Simulation summary

| Crystal | Symmetry | System | Method | Result | expt. |
|---|---|---|---|---|---|
| Sr₂PtGa₃ intermetallic | P-6m2 | - | DFT-r2SCAN | theoretical density 6.40 g/cm^3; formation energy ΔEcp relative to the most competing phases 21 meV atom⁻¹; cohesive energy Ec 3.70 eV per atom; electronic DOS g(EF) 0.59 per eV per atom | - |
| Ba₂Sc₇Hf₂In₃C₃O₂ | P4mm | - | DFT-r2SCAN | theoretical density 5.86 g/cm^3; formation energy ΔEcp relative to the most competing phases 100 meV atom⁻¹; cohesive energy Ec 5.45 eV per atom; electronic DOS g(EF) 0.34 per eV per atom | - |
| CsGe₄BSe₁₀ | I-4 | - | r²SCAN+rVV10 | bulk modulus B 17 GPa | - |
| Pr₂Y₃Pt₂Bi intermetallic | I-42m | - | DFT-PBEsol | theoretical density 8.96 g/cm^3; electronic DOS g(EF) 0.98 per eV per atom | - |
| CaLaAlGeTe₂ | R-3m | - | r²SCAN+rVV10 | net spin moment 0.00 μB/atom | - |
| barium scandium selenide BaSc₂Se₄ | Pnma | - | r²SCAN+rVV10 | theoretical density 5.03 g/cm^3; formation energy ΔEcp relative to the most competing phases -48 meV atom⁻¹; cohesive energy Ec 5.21 eV per atom | - |
| Li8ThO6 | R-3 | - | DFT-HSE06 | computed bandgap energy 6.05 eV | - |
| zirconium telluride Zr₃Te₇ | Pmmn | - | r²SCAN+rVV10 | bulk modulus B 28 GPa | - |
| KGeTaO₅ | Pna2₁ | - | DFT-r2SCAN | enthalpy of formation -2.52 eV per atom | - |
| L21 AgAuZn₂ | - | (111) slab | DFT-r2SCAN | γ_surf 1.04 J m⁻² | - |
| TiNbRu₂ intermetallic | Fm-3m | - | DFT-r2SCAN | average volume per atom 15.1 A^3/atom | - |
| Li5B6C6 | P-31m | (0001) surface, slab: large | BEEF-vdW, on RPBE's structures | BEEF-vdW hydrogen adsorption energy E_ads -0.01 eV; E_ads of CH₃ (BEEF-vdW) 0.83 eV; ΔE_H* − ΔE_CH₃* (BEEF-vdW) -0.84 eV | - |
| zinc tantalum selenide ZnTa₃Se₆ | P6₃22 | - | DFT-r2SCAN | net spin moment 0.00 μB/atom | - |
| CsSc₄FeIrTe₂ | P4/mmm | spin-restricted | DFT-r2SCAN | enthalpy of formation -0.93 eV per atom | - |
| Sr₁₆Ca₈NiTi₂₃O₇₂ | P4/mmm | - | DFT-r2SCAN | theoretical density 4.77 g/cm^3; formation energy ΔEcp relative to the most competing phases 27 meV atom⁻¹; cohesive energy Ec 6.37 eV per atom | - |
| TlBaSnNbO₆ | F-43m | - | DFT-r2SCAN | theoretical density 7.87 g/cm^3; cohesive energy Ec 5.46 eV per atom | - |
| lanthanum cobalt germanide LaCoGe₃ | I4mm | (100) slab | DFT-r2SCAN | molecular H₂ adsorption energy (DFT, r2SCAN) -0.66 eV | - |
| thulium rhodium germanide TmRh₂Ge₂ | I4/mmm | (001) slab, alternate slab termination | DFT-r2SCAN | γ_surf 1.31 J m⁻² | - |
| NaCl-type ThN | - | - | DFT-r2SCAN | surface energy γ of the lowest-energy face in its most stable termination 1.25 J m⁻²; work function of the most stable termination of the lowest-energy surface 2.23 eV | - |
| CsCa8Ga9Ta2WSi6O42 | C2 | - | r²SCANh | computed bandgap energy 4.59 eV | - |
| La₂YO₃TeI | P4/nmm | - | DFT-r2SCAN | enthalpy of formation -3.18 eV per atom | - |
| europium ruthenium phosphide EuRu₂P₂ | I4/mmm | - | DFT-r2SCAN | computed bandgap energy 0.00 eV | - |
| zinc-blende GaN | F-43m | - | DFT-HSE06 | computed smallest direct band-gap energy Eg,dir 3.00 eV; computed Eg (with SOC) 3.00 eV; theoretical density 6.11 g/cm^3; formation energy ΔEcp relative to the most competing phases 10 meV atom⁻¹ | band gap 3.3 eV (zincblende, low temperature), band gap 3.3 eV (zincblende, 0 K, direct), density 6.095 g/cm³ (zincblende) |
| Rb3AlO3 | P21/c | - | G₀W₀@r²SCAN (with r²SCAN's spin-orbit coupling added) | computed G0W0+SOC direct band gap 4.88 eV; computed G0W0+SOC direct–fundamental gap difference 0.01 eV | - |
| europium palladium silicide Eu₂Pd₆Si | R-3m | (10-17) slab | DFT-r2SCAN | E_vac − EF 4.12 eV | - |
| BiGaTeO₆ | P312 | (0001) slab | DFT-r2SCAN | γ_surf 0.77 J m⁻² | - |
| strontium scandium indium telluride SrSc₇In₈Te₁₆ | C2/m | - | DFT-r2SCAN | theoretical density 5.58 g/cm^3; formation energy ΔEcp relative to the most competing phases 42 meV atom⁻¹; cohesive energy Ec 3.68 eV per atom; electronic DOS g(EF) 0.07 per eV per atom | - |
| AgHF₂ | Pa-3 | (100) slab | DFT-r2SCAN | γ_surf 0.15 J m⁻² | - |
| copper magnesium oxide CuMg₄O₅ | C2/m | - | r²SCAN+U | modulus of rigidity (G) 114 GPa; elastic modulus 276 GPa | - |
| Fe₃Ir intermetallic | Fm-3m | - | DFT-r2SCAN | computed bandgap energy 0.00 eV | - |
| Na₄Li₃Ba₈AgTe₈F₈ | P-42m | (110) slab | r²SCAN+rVV10 | γ_surf 0.69 J m⁻² | - |
| cesium yttrium copper selenide CsY₂CuSe₄ | Cmcm | - | an optimally tuned hybrid (PBE-based) | tuned short-range Hartree–Fock exchange fraction 38.7 %; quadratic spread of the Wannier function used to tune the functional 2.75 Å² | - |